HSE06 run on KFeO2 [I-42d], manganese incorporated on the iron sublattice (Mn_Fe), 1 out of 8 finished: lattice constant a = 5.692 angstrom, c = 7.757 angstrom, mean dopant–neighbour distance over the 4 closest atoms = 1.853 angstrom, volume change per atom = -1.376 %
r2SCAN run on Cd3HgS2Se2 [R3m], lithium incorporated on the mercury sublattice (Li_Hg), 1 out of 4 finished: lattice constant a = 4.223 angstrom, c = 41.65 angstrom, mean dopant–neighbour distance over the 4 closest atoms = 2.471 angstrom, volume change per atom = -1.592 %
r2SCAN run on Ga2Te5 [I4/m] finished: lattice constant a = 8.141 angstrom, c = 6.916 angstrom; vs measured: a = 7.913, c = 6.848 Å (tetragonal)
r2SCAN run on Au5Ag2Cu [C2/m] finished: lattice constant a = 5.721 angstrom, cell parameter along the b axis = 5.721 angstrom, c = 8.668 angstrom
r2SCAN run on Ca6NiSb2 [P-62m] finished: lattice constant a = 8.298 angstrom, c = 4.472 angstrom, theoretical density = 3.379 g/cm³, average distance from each atom to its closest neighbor = 3.172 angstrom, shortest interatomic contact = 3.010 angstrom
r2SCAN run on In2Ga5P7 [Cm], Si substituting for Ga (site 1 of 5), 1 in 10 finished: lattice constant a = 13.02 angstrom, cell parameter along the b axis = 3.981 angstrom, c = 11.73 angstrom, mean dopant–neighbour distance over the 4 closest atoms = 2.290 angstrom, volume change per atom = -0.476 %
r2SCAN+rVV10 run on graphite (C) [P63/mmc], Al substituting for C (site 1 of 2), 1 in 48 (remark: doubtful: the cell's symmetry or starting geometry may have kept it from a lower structure) finished: lattice constant a = 2.493 angstrom, c = 6.663 angstrom, mean dopant–neighbour distance over the 3 closest atoms = 1.725 angstrom, volume change per atom = 3.602 %
r2SCAN run on LuPtAs [P63/mmc], silicon incorporated on the arsenic sublattice (Si_As), x_Si = 25% finished: lattice constant a = 4.202 angstrom, c = 15.09 angstrom, mean dopant–neighbour distance over the 3 closest atoms = 2.430 angstrom, volume change per atom = -0.402 %